Compound, Space group, Case, Method, Remark, Result
MnTe, Cmc21, "ε = +1.5% along [010], all other strain components zero", PET-OMat-S (machine-learned potential), doubtful, "E(ε) − E(0) 1.197 meV/atom; uniaxial stress (+ tensile, − compressive) 0.743 GPa"
rutile (TiO2), -, ε_biax = +0.75% in the (001) plane, GFN1-xTB (tight binding), -, E(ε) − E(0) 0.730 meV/atom; mean in-plane stress (negative in compression) 1.683 GPa